Simulation summary

r2SCAN+rVV10 gives one Cr atom on a free-standing pristine PtS2 monolayer with the octahedral 1T structure (at the transition state for crossing the sheet) an atom-to-midplane distance of the sheet of 0.00 Å, a QTAIM charge of Cr of 1.29 e, a m_Hirshfeld(Cr) of 2.16 μ_B, a spin moment of the whole cell (N↑ − N↓) of 2 μ_B, a r_min(Cr–S) of 2.19 Å and a r_min(Cr–Pt) of 2.19 Å.

r2SCAN+rVV10 gives one sodium atom on a free-standing, defect-free hexagonal BN monolayer (at the transition state for crossing the sheet) an atom-to-midplane distance of the sheet of 0.02 Å, a QTAIM charge of Na of 0.83 e, a m_Hirshfeld(Na) of 0.04 μ_B, a spin moment of the whole cell (N↑ − N↓) of 1 μ_B, a r_min(Na–N) of 1.95 Å and a r_min(Na–B) of 2.06 Å.

r2SCAN+rVV10 gives a single Ag adatom on suspended graphene containing a divacancy with its 4 edge atoms alternately replaced by N and O (adsorbed state, relaxed) (remark: this method missed its lab check) an atom-to-midplane distance of the sheet of 1.40 Å.

r2SCAN+rVV10 predicts that one Al atom on free-standing pristine monolayer 1T-ZrS2 (where it lands) (remark: this method missed its lab check) has an atom-to-midplane distance of the sheet of 2.59 Å.

r2SCAN+rVV10 gives single Li atom on freestanding 1T-HfS2 monolayer with two S vacancies at nearest sites on opposite faces (at the transition state for crossing the sheet) an atom-to-midplane distance of the sheet of 0.22 Å, a QTAIM charge of Li of 0.88 e, a r_min(Li–S) of 2.34 Å, a r_min(Li–Hf) of 2.81 Å and a distortion energy of the sheet of 1.58 eV.

r2SCAN+rVV10 predicts that lone Ag atom on a substrate-free h-BN monolayer with a four-atom hole left by taking out one N and its three nearest neighbours (adsorbed state, relaxed) (remark: this method missed its lab check) has an atom-to-midplane distance of the sheet of 0.11 Å.

r2SCAN+rVV10 gives one K atom on free-standing graphene with a divacancy whose 4 rim atoms are replaced by N (where it lands) (remark: this method missed its lab check) an atom-to-midplane distance of the sheet of 1.84 Å.

r2SCAN+rVV10 predicts that one Hf atom on free-standing monolayer 1T-PtS2 with two S vacancies, one in each face and as close as they can be (at its deepest site) (remark: a lower state that displaces an atom of the sheet isn't counted; a site away from the opening is lower) has an atom-to-midplane distance of the sheet of 0.80 Å, a QTAIM charge of Hf of 2.12 e, a m_Hirshfeld(Hf) of 0.00 μ_B, a spin moment of the whole cell (N↑ − N↓) of 0 μ_B, a r_min(Hf–S) of 2.45 Å and a r_min(Hf–Pt) of 2.56 Å.

r2SCAN+rVV10 predicts that free-standing defect-free h-BN monolayer with one Al adatom, at 2% biaxial tensile strain (adsorbed state, relaxed) (remark: this method missed its lab check) has an atom-to-midplane distance of the sheet of 2.49 Å.

r2SCAN+rVV10 gives one W atom on defect-free freestanding single-layer 1H-MoS2 (adsorbed state, relaxed) (remark: this method missed its lab check) an atom-to-midplane distance of the sheet of 2.97 Å.

r2SCAN+rVV10 gives one Ir atom on a free-standing pristine PtS2 monolayer with the octahedral 1T structure (adsorbed state, relaxed) (remark: this method missed its lab check) an atom-to-midplane distance of the sheet of 2.20 Å.

r2SCAN+rVV10 gives one N atom on free-standing pristine monolayer 1H-MoS2 (where it lands) a distance to the membrane center plane of 3.06 Å, a QTAIM charge of N of -0.95 e, a magnetic moment in the PAW sphere of N of 0.51 μB, a minimum interatomic distance d_min between guest nitrogen and the sheet's sulfur of 1.52 Å, a maximum atomic displacement Δr_max within the membrane of 0.05 Å and a magnetic moment from the integrated net spin density of 1 μ_B.

r2SCAN+rVV10 gives one K atom on free-standing monolayer h-BN with a six-atom hole (one ring) whose 6 rim atoms each carry one H (where it lands) (remark: this method missed its lab check) an atom-to-midplane distance of the sheet of 2.89 Å.

r2SCAN+rVV10 gives one nickel atom on a free-standing, defect-free hexagonal BN monolayer (adsorbed state, relaxed) (remark: this method missed its lab check) an atom-to-midplane distance of the sheet of 1.80 Å.

r2SCAN+rVV10 gives single Pt atom on free-standing graphene with a six-atom vacancy (one ring removed) whose 6 edge atoms are each terminated by one H (at the transition state for crossing the sheet) an atom-to-midplane distance of the sheet of 0.28 Å, a QTAIM charge of Pt of 0.10 e, a m_Hirshfeld(Pt) of 0.00 μ_B, a spin moment of the whole cell (N↑ − N↓) of 0 μ_B, a r_min(Pt–H) of 1.84 Å and a r_min(Pt–C) of 2.06 Å.

r2SCAN+rVV10 predicts that a single Co atom on free-standing graphene with a single C vacancy (biaxial tension, 2%) (adsorbed state, relaxed) (remark: this method missed its lab check) has an atom-to-midplane distance of the sheet of 0.89 Å.

r2SCAN+rVV10 gives single hafnium atom on free-standing graphene with a four-atom vacancy centred on one C with its three neighbours, its 6 edge atoms each bonded to one H (at the site with the largest binding energy) (remark: a lower state that displaces an atom of the sheet isn't counted) an atom-to-midplane distance of the sheet of 0.03 Å, a QTAIM charge of Hf of 1.54 e, a m_Hirshfeld(Hf) of 0.16 μ_B, a spin moment of the whole cell (N↑ − N↓) of 0 μ_B, a r_min(Hf–H) of 2.04 Å and a r_min(Hf–C) of 2.18 Å.

r2SCAN+rVV10 predicts that single Ag atom on freestanding 1H-MoS2 monolayer with two adjacent S column vacancies (four S atoms missing) (adsorbed state, relaxed) (remark: this method missed its lab check) has an atom-to-midplane distance of the sheet of 2.19 Å.

r2SCAN+rVV10 predicts that one Sb atom on free-standing monolayer 1H-MoS2 with three empty S columns about one ring (where it lands) (remark: this method missed its lab check) has an atom-to-midplane distance of the sheet of 2.11 Å.

r2SCAN+rVV10 predicts that one In atom on a free-standing pristine PtSe2 monolayer with the octahedral 1T structure (at the transition state for crossing the sheet) has an atom-to-midplane distance of the sheet of 0.49 Å, a QTAIM charge of In of 1.15 e, a m_Hirshfeld(In) of 0.00 μ_B, a spin moment of the whole cell (N↑ − N↓) of 1 μ_B, a r_min(In–Pt) of 2.53 Å and a r_min(In–Se) of 2.54 Å.

rev-vdW-DF2 gives one Rh atom on defect-free freestanding single-layer 1H-TaS2 (at the transition state for crossing the sheet) an atom-to-midplane distance of the sheet of 0.61 Å, a QTAIM charge of Rh of -0.06 e, a m_Hirshfeld(Rh) of 0.00 μ_B, a spin moment of the whole cell (N↑ − N↓) of 0 μ_B, a r_min(Rh–S) of 2.33 Å and a r_min(Rh–Ta) of 2.42 Å.

r2SCAN+rVV10 predicts that single Rh atom on free-standing graphene with a six-atom vacancy (one ring removed) whose 6 edge atoms are each terminated by one H (at the transition state for crossing the sheet) has an atom-to-midplane distance of the sheet of 0.40 Å, a QTAIM charge of Rh of 0.24 e, a m_Hirshfeld(Rh) of 0.22 μ_B, a spin moment of the whole cell (N↑ − N↓) of 1 μ_B, a r_min(Rh–H) of 1.59 Å and a r_min(Rh–C) of 2.02 Å.

rev-vdW-DF2 gives isolated Cr atom on substrate-free 1H-NbS2 single layer with a through-thickness S divacancy, one S atom missing from each face at the same lateral site (at the transition state for crossing the sheet) an atom-to-midplane distance of the sheet of 0.22 Å, a QTAIM charge of Cr of 0.40 e, a m_Hirshfeld(Cr) of 2.04 μ_B, a spin moment of the whole cell (N↑ − N↓) of 2.72 μ_B, a r_min(Cr–Nb) of 2.35 Å and a r_min(Cr–S) of 2.43 Å.

r2SCAN+rVV10 gives single-atom Ca on a free-standing graphene monolayer with a 4-atom vacancy (central C + 3 first neighbours) (at the transition state for crossing the sheet) an atom-to-midplane distance of the sheet of 0.00 Å, a QTAIM charge of Ca of 1.50 e, a m_Hirshfeld(Ca) of 0.00 μ_B, a spin moment of the whole cell (N↑ − N↓) of 0 μ_B, a r_min(Ca–C) of 2.36 Å and a distortion energy of the sheet of 0.46 eV.

r2SCAN+rVV10 gives one Ne atom on free-standing graphene with a six-atom hole (one ring) whose 6 rim atoms are replaced by N (at the transition state for passing through) a distance to the membrane center plane of 0.00 Å, an in-plane offset d_∥ relative to the defect center of 0.00 Å, a QTAIM charge of Ne of -0.03 e, a minimum interatomic distance d_min between guest neon and the sheet's nitrogen of 2.84 Å, an enlargement of the opening, measured as the mean in-plane movement of the guest's nearest neighbours away from it of 0.00 Å and a maximum atomic displacement Δr_max within the membrane of 0.01 Å.

r2SCAN+rVV10 predicts that single Mg atom on freestanding 1T-TiS2 monolayer with two S vacancies at nearest sites on opposite faces (adsorbed state, relaxed) (remark: this method missed its lab check) has an atom-to-midplane distance of the sheet of 2.66 Å.

r2SCAN+rVV10 predicts that one Mn atom on defect-free freestanding single-layer 1H-WS2 (at the transition state for crossing the sheet) has an atom-to-midplane distance of the sheet of 0.00 Å, a QTAIM charge of Mn of 0.67 e, a m_Hirshfeld(Mn) of 2.17 μ_B, a spin moment of the whole cell (N↑ − N↓) of 3 μ_B, a r_min(Mn–W) of 2.25 Å and a r_min(Mn–S) of 2.38 Å.

r2SCAN+rVV10 gives one Ga atom on free-standing monolayer 1H-MoSe2 with two Se vacancies, one in each face and as close as they can be (where it lands) (remark: this method missed its lab check) an atom-to-midplane distance of the sheet of 2.67 Å.

r2SCAN+rVV10 gives free-standing defect-free h-BN monolayer with one Mo adatom, at 6% biaxial tensile strain (at the transition state for crossing the sheet) an atom-to-midplane distance of the sheet of 0.26 Å, a QTAIM charge of Mo of 1.03 e, a m_Hirshfeld(Mo) of 0.04 μ_B, a spin moment of the whole cell (N↑ − N↓) of 0 μ_B, a r_min(Mo–N) of 1.95 Å and a r_min(Mo–B) of 1.98 Å.

rev-vdW-DF2 gives isolated Y atom on substrate-free 1H-NbS2 single layer with a through-thickness S divacancy, one S atom missing from each face at the same lateral site (adsorbed state, relaxed) (remark: the same calculation in r2SCAN+rVV10 missed its lab check) an atom-to-midplane distance of the sheet of 2.49 Å.

r2SCAN+rVV10 gives one Si atom on free-standing graphene with a divacancy (as landed) a distance to the membrane center plane of 1.64 Å, a QTAIM charge of Si of 1.14 e, a magnetic moment in the PAW sphere of Si of 0.00 μB, a minimum interatomic distance d_min between guest silicon and the sheet's carbon of 2.11 Å, a maximum atomic displacement Δr_max within the membrane of 0.21 Å and a magnetic moment from the integrated net spin density of 0.00 μ_B.

r2SCAN+rVV10 gives lone Ru adatom on a suspended 1H-MoS2 sheet, one layer thick, with a 21.8° tilt boundary of pentagons and heptagons with Mo-Mo bonds (at the transition state for crossing the sheet) an atom-to-midplane distance of the sheet of 0.07 Å, a QTAIM charge of Ru of 0.16 e, a r_min(Ru–Mo) of 2.30 Å, a r_min(Ru–S) of 2.31 Å and a distortion energy of the sheet of 3.12 eV.